Computed values

## alpha-Ti (space group P6₃/mmc), +2% uniaxial strain along [0001], other dimensions held
PET-MAD-S 1.6 (machine-learned potential) results
strain energy per atom: 3.919 meV/atom
axial stress under uniaxial loading (tensile positive): 3.528 GPa

## rhombohedral MgGeN₂ (space group R3m), -0.5% uniaxial strain along [0001]
AM05 results
strain energy per atom: 0.255 meV/atom
axial stress under uniaxial loading (tensile positive): -1.338 GPa

## trigonal AcHgO₆I (space group P312), +3% biaxial strain in the (0001) plane, other dimensions held
PBEsol results
strain energy per atom: 24.39 meV/atom
half-trace of the in-plane stress tensor (compression negative): 7.829 GPa

## trigonal Ga₅AlP₄As₂ (space group P3m1), -2% uniaxial strain along [11-20]
PET-OMat-S (machine-learned potential) results
strain energy per atom: 2.961 meV/atom
axial stress under uniaxial loading (tensile positive): -2.146 GPa

## wurtzite CdSe (space group P63mc), +2% biaxial strain in the (10-10) plane
PBEsol results
strain energy per atom: 4.863 meV/atom
half-trace of the in-plane stress tensor (compression negative): 1.388 GPa

## orthorhombic Fr₃CsPt₂H₄ (space group Amm2), +3% biaxial strain in the (100) plane, other dimensions held
PBEsol results
strain energy per atom: 4.777 meV/atom
half-trace of the in-plane stress tensor (compression negative): 0.900 GPa

## Ruddlesden–Popper Sr3Ti2O7 (space group I4/mmm), +1.6% biaxial strain in the (001) plane
MACE-MPA-0 (machine-learned potential) results
strain energy per atom: 5.342 meV/atom
half-trace of the in-plane stress tensor (compression negative): 3.889 GPa

## rhombohedral MgCdZnS₃ (space group R3m), +1% uniaxial strain along [11-20]
r²SCAN results
strain energy per atom: 0.425 meV/atom
axial stress under uniaxial loading (tensile positive): 0.601 GPa

## rhombohedral Mg₂Cd₂HgTe₅ (space group R3m), -1.2% biaxial strain in the (0001) plane
PBEsol results
strain energy per atom: 2.135 meV/atom
half-trace of the in-plane stress tensor (compression negative): -0.848 GPa

## rhombohedral Li₂NaInCl₆ (space group R3), -2.4% biaxial strain in the (10-10) plane
PET-OMat-S (machine-learned potential) results
strain energy per atom: 3.494 meV/atom
half-trace of the in-plane stress tensor (compression negative): -1.048 GPa

## rhombohedral ScZnAlO₄ (space group R3m), -2.4% uniaxial strain along [0001]
r²SCAN results
strain energy per atom: 4.635 meV/atom
axial stress under uniaxial loading (tensile positive): -5.582 GPa

## Li2TaNbO6 (space group Amm2), -0.5% biaxial strain in the (001) plane
r²SCAN results
strain energy per atom: 0.322 meV/atom
half-trace of the in-plane stress tensor (compression negative): -0.740 GPa

## rhombohedral MgInAlO₄ (space group R3m), +1% uniaxial strain along [0001]
PBEsol results
strain energy per atom: 0.625 meV/atom
axial stress under uniaxial loading (tensile positive): 1.974 GPa

## B3 MgSe, +3.6% shear strain between [001] and [110]
PBEsol results
strain energy per atom: 2.353 meV/atom
shear stress component: 0.802 GPa

## orthorhombic MgZn₃Se₃Te (space group Amm2), +3% biaxial strain in the (001) plane, other dimensions held
PET-OMAD-S (machine-learned potential) results
strain energy per atom: 15.12 meV/atom
half-trace of the in-plane stress tensor (compression negative): 3.068 GPa

## monoclinic In₂Ga₂SSe₃ (space group Pm), -3% biaxial strain in the (001) plane, other dimensions held
r²SCAN+D4 results
strain energy per atom: 17.14 meV/atom
half-trace of the in-plane stress tensor (compression negative): -3.700 GPa

## monoclinic Ag₃AlGa₂O₆ (space group C2/m), -1% uniaxial strain along [001]
r²SCAN results
strain energy per atom: 0.562 meV/atom
axial stress under uniaxial loading (tensile positive): -1.511 GPa

## trigonal Al₃NPAs (space group P3m1), +0.5% biaxial strain in the (11-20) plane
TM results
strain energy per atom: 0.417 meV/atom
half-trace of the in-plane stress tensor (compression negative): 0.873 GPa

## Ga2AlN3 (space group P3m1), +3% uniaxial strain along [0001]
PET-MAD-S 1.6 (machine-learned potential) results
strain energy per atom: 11.87 meV/atom
axial stress under uniaxial loading (tensile positive): 11.46 GPa

## monoclinic Ba₂MgCdZn₂Se₆ (space group C2/m), -0.8% biaxial strain in the (010) plane
r²SCAN results
strain energy per atom: 0.700 meV/atom
half-trace of the in-plane stress tensor (compression negative): -0.544 GPa

## ZrMo2O8 (space group C2/c), -0.75% uniaxial strain along [001]
PBEsol results
strain energy per atom: 0.343 meV/atom
axial stress under uniaxial loading (tensile positive): -1.141 GPa

## tetragonal Cs₂Li₄Br₅Cl (space group I4̄2m), +1.2% shear strain between [100] and [001]
PBEsol results
strain energy per atom: 0.154 meV/atom
shear stress component: 0.146 GPa

## orthorhombic BeZnSeTe (space group Pmm2), +1.5% uniaxial strain along [001]
rMS-RPBEl results
strain energy per atom: 1.147 meV/atom
axial stress under uniaxial loading (tensile positive): 1.004 GPa

## hexagonal Pd₂Si₃ (space group P6₃/mmc), -1.2% uniaxial strain along [0001]
PET-OMat-S (machine-learned potential) results
strain energy per atom: 1.093 meV/atom
axial stress under uniaxial loading (tensile positive): -1.785 GPa

## Sb2Se2Te (space group R-3m), -3% uniaxial strain along [11-20]
LDA results
strain energy per atom: 5.063 meV/atom
axial stress under uniaxial loading (tensile positive): -1.988 GPa

## monoclinic HfS₃ (space group P2₁/m), +3.6% shear strain between [100] and [010]
LDA results
strain energy per atom: 2.781 meV/atom
shear stress component: 1.298 GPa

## monoclinic RbK₂NaBr₄ (space group P2/m), +3% biaxial strain in the (001) plane, other dimensions held
r²SCAN results
strain energy per atom: 6.590 meV/atom
half-trace of the in-plane stress tensor (compression negative): 0.935 GPa

## GaSnSe3 (space group P-31m), +1.5% biaxial strain in the (0001) plane
r²SCAN+rVV10 results
strain energy per atom: 4.743 meV/atom
half-trace of the in-plane stress tensor (compression negative): 1.947 GPa

## AgAlSe2 (space group P3m1), -0.5% biaxial strain in the (0001) plane
r²SCAN results
strain energy per atom: 0.481 meV/atom
half-trace of the in-plane stress tensor (compression negative): -0.680 GPa

## hexagonal BaMgOPo (space group P6₃mc), +3% biaxial strain in the (0001) plane, other dimensions held
PET-MAD-S 1.6 (machine-learned potential) results
strain energy per atom: 16.03 meV/atom
half-trace of the in-plane stress tensor (compression negative): 2.841 GPa

## rhombohedral CdAlSbSe (space group R3m), -1% biaxial strain in the (0001) plane
MS2 results
strain energy per atom: 1.955 meV/atom
half-trace of the in-plane stress tensor (compression negative): -1.076 GPa

## In2Al2NP3 (space group Amm2), -3% biaxial strain in the (001) plane
r²SCAN results
strain energy per atom: 14.28 meV/atom
half-trace of the in-plane stress tensor (compression negative): -3.935 GPa